DFT results

When B2 PdAl in Pm-3m is calculated with r2SCAN, the volume is 14.2 Å³/atom.
When GdRu2 in P63/mmc is calculated with BLYP, the spin moment of Gd is 6.97 μB and the spin moment of Ru is 0.14 μB.